First-principles data

Formula	Space group	Case	Method	Remark	Maximum zone-center phonon frequency (no LO-TO splitting) [cm⁻¹]
cubic ZrN	-	-	BLYP	without LO-TO splitting	447
hcp Ru	P6$_3$/mmc	+0.75% equibiaxial strain in (0001)	PBEsol	without LO-TO splitting	268
HfZr2TiSi4	Pmm2	-	PET-MAD-S 1.6 (machine-learned potential)	without LO-TO splitting	375
Sr$_2$BN$_2$Br	R-3m	-3% equibiaxial strain in (0001)	PBEsol	without LO-TO splitting	1750
Bi$_3$Sb$_5$	R3m	-	SevenNet-l3i5 (machine-learned potential)	without LO-TO splitting	142
BTaC$_2$	R3m	-	MACE-MPA-0 (machine-learned potential)	doubtful: it relaxed to a cell whose proportions differ from the given one's by over 8%; without LO-TO splitting	702
NaBi2NbO6	P4mm	-	SevenNet-l3i5 (machine-learned potential)	without LO-TO splitting	657
PbSnSSe	Pmm2	(001) in-plane biaxial strain of -2.25%, no out-of-plane cell relaxation	LDA	without LO-TO splitting	151